crystal & symmetry & theory & mean electron effective mass [electron masses] \\
\hline
Sr$_2$O$_3$H$_2$ & P$\bar{3}$m1, #164 & r2SCAN+rVV10 & 0.49 \\
Rb$_4$P$_3$ & Cmcm, #63 & r2SCAN+rVV10 & 1.20 \\
neodymium oxyfluoride (NdOF) & Pnma, #62 & r2SCAN & 1.60 \\
GaPCl & R$\bar{3}$m, #166 & r2SCAN+rVV10 & 0.24 \\